{"formula": "Ti2CoRuPt2Cu2", "sg": "Pmmm", "case": "1 + 1 superlattice", "xc": "PBEsol", "D_calc [g/cm³]": 12.25, "average nearest-neighbour interatomic distance [Å]": 2.579, "unit-cell parameter a [Å]": 3.546, "b lattice parameter [Å]": 3.746, "cell parameter along the c axis [Å]": 7.890, "mean bond length at the Co site for 12-fold coordination [Å]": 2.620}
{"formula": "Nb2GaC MAX phase", "sg": "P6_3/mmc", "xc": "PBE", "volume per atom [Å³/atom]": 14.5}
{"formula": "Sn2Ge2SSeTe2", "sg": "Pm", "case": "2:2 superlattice", "xc": "rSCAN", "remark": "doubtful: it includes the strain energy of another functional's geometry", "E_form [eV/atom]": -0.19}
{"formula": "CeLaTa2SeS", "sg": "P4mm", "case": "1:1 superlattice", "xc": "MS2", "volume per atom [Å³/atom]": 24.6}
{"formula": "NaLiTeSe", "sg": "P3m1", "case": "4 + 4 superlattice", "xc": "PET-OMAD-S (machine-learned potential)", "E_form [eV/atom]": -0.73}
{"formula": "TiTaW", "sg": "Imma", "xc": "PBE", "remark": "doubtful: it includes the strain energy of another functional's geometry", "E_form [eV/atom]": 0.00}
{"formula": "InGa2AlAs4", "sg": "Pm", "xc": "HSE06@PBE", "calculated band gap Eg [eV]": 0.94}
{"formula": "Pb5SnSe6", "sg": "C2/m", "xc": "r2SCAN", "E_form [eV/atom]": -0.63}
{"formula": "HfSTe", "sg": "P3m1", "xc": "PBE+D3(BJ)", "E_form [eV/atom]": -1.24}
{"formula": "Zr4CN3", "sg": "C2/m", "xc": "optB86b-vdW", "calculated band gap Eg [eV]": 0.00}
{"formula": "WMoS2Te2", "sg": "P3m1", "xc": "PBE+rVV10L", "volume per atom [Å³/atom]": 21.3}
{"formula": "GaBIn2P4", "sg": "P-4m2", "case": "1:1 superlattice", "xc": "PBE", "hole effective mass mh* harmonically averaged over directions [m₀]": 0.164}
{"formula": "Ni2MnFe", "sg": "P-6m2", "case": "1:1 superlattice", "xc": "r2SCAN", "calculated band gap Eg [eV]": 0.00}
{"formula": "Zn2PBr", "case": "two-dimensional structure, 2L, θ = 180°, Br atop P", "xc": "HSE06", "calculated band gap Eg [eV]": 1.03}
{"formula": "GaS", "case": "two-dimensional structure, two monolayers stacked with a 180° twist, sulfur above sulfur", "xc": "rSCAN", "calculated band gap Eg [eV]": 2.55}
{"formula": "Ti2Pt2SiGe", "sg": "P-4m2", "case": "1:1 superlattice", "xc": "PET-OMAD-S+D3(BJ) (machine-learned potential)", "compression modulus [GPa]": 182}
{"formula": "ZrTiS4", "sg": "P-3m1", "xc": "rev-vdW-DF2", "volume per atom [Å³/atom]": 20.7}
{"formula": "ZrPtGe", "sg": "F-43m", "xc": "PBE", "effective mass of electrons [m₀]": 1.07}
{"formula": "ZrSeTe", "case": "two-dimensional structure, bilayer, 0° twist, Te atop Se", "xc": "PBE+D3(BJ)", "unit-cell parameter a [Å]": 3.749, "average nearest-neighbour interatomic distance [Å]": 2.762, "vertical height h between the lowest and highest atoms [Å]": 10.75, "spacing d between monolayer centers in the bilayer [Å]": 7.196}
{"formula": "GaN", "sg": "P6_3/mmc", "xc": "WC", "calculated band gap Eg [eV]": 1.08, "measured": "GaN (wurtzite, P63mc): band gap 3.39 eV (298 K)"}
{"formula": "TiNbRu2Al4", "sg": "P-4m2", "xc": "PBEsol", "volume per atom [Å³/atom]": 14.7}
{"formula": "WMoSe2S2", "sg": "P-6m2", "case": "2:2 superlattice", "xc": "LDA", "remark": "doubtful: it includes the strain energy of another functional's geometry", "E_form [eV/atom]": -0.83}
{"formula": "Pt3Se4Te2", "case": "sheet", "xc": "optB88-vdW", "remark": "doubtful", "workfunction [eV]": 5.45}
{"formula": "3R-MoSSe", "xc": "r2SCAN+rVV10", "E_form [eV/atom]": -0.91}